First-principles data

According to r2SCAN+rVV10, the (11-20) surface of CaAl2Si2-type BaMg2As2 (P-3m1) (6.7 Å film) has an E<sub>surf</sub> of 0.89 J/m^2.
At the PBEsol level, the (110) surface of ScZr4Cu (P4/mmm) (6.7 Å film) shows a density of states within about 0.2 eV of the Fermi energy of 1.631 states/eV per atom.
According to r2SCAN+D3(BJ), Ba<sub>5</sub>Mg (No. 123) has a ΔH<sub>f</sub> of 0.01 eV atom⁻¹.
At the SCAN+rVV10 level, a (100)-oriented MgNiP surface (No. 129) (film 11.3 angstroms in thickness) shows a work function Φ of 4.29 eV.
At the HSE06 level, a neutral Li interstitial in In<sub>2</sub>Ga<sub>3</sub>As<sub>4</sub>Sb (No. 119) (vs. pure elements, 30 atoms/cell) (remark: doubtful: it includes the strain energy of another functional's geometry) shows a ΔE<sub>f</sub> of 0.27 eV.
According to HISS, a Bi substitutional on Mo in CrMoF<sub>6</sub> (No. 148) (1 in every 4 substituted) has a calculated largest gap near E<sub>F</sub> of 4.215 eV, a calculated energy of the lowest unoccupied state relative to the highest occupied state of 4.215 eV, a total spin magnetic moment of the cell of 21 μB and a maximum site-projected spin moment of 2.600 μB.
According to r2SCAN, P substituting for S (site 1 of 3) in La3MnGaS7 (P63) (1 in 14) (remark: not the ground state) has a lattice parameter a of 10.24 Å, a cell parameter along the c axis of 6.167 Å, an average distance from the dopant atom to the nearest neighboring atom of 2.232 Å and a change in average atomic volume of 0.651 %.
According to PBEsol, an As substitutional on Co in Heusler FeCo<sub>2</sub>Ge (1 in every 16 substituted) has a density of states within about 0.4 eV of the Fermi energy of 1.015 states/eV per atom, a DOS spin polarization near E<sub>F</sub> of -61.03 %, a total spin magnetic moment of the cell of 40.39 μB and a maximum site-projected spin moment of 2.784 μB.
At the HSEsol level, a (001)-oriented RbZnI<sub>3</sub> surface (No. 12) (film 5.8 angstroms in thickness) shows an ionization potential (IP) of 6.76 eV.
In experiments on NaTaO3 (Pnma), the density is 7.127 g/cm³ (single crystal). According to r2SCAN, NaTaO3 (R3c) has a lattice parameter a of 5.485 Å, a cell parameter along the c axis of 13.62 Å, a volumetric mass density of 7.071 g cm⁻³ and a mean separation ⟨d⟩ between tantalum and its 6 closest neighbors of 1.983 Å.
According to r2SCAN, CaY<sub>2</sub>AlO (No. 123) has a K<sub>0</sub> of 78 GPa.
According to PET-OMat-S+D3(BJ) (machine-learned potential), a (11-20)-oriented GaBP<sub>2</sub> surface (No. 156) (film 7.0 angstroms in thickness) has an E<sub>surf</sub> of 0.77 J/m^2.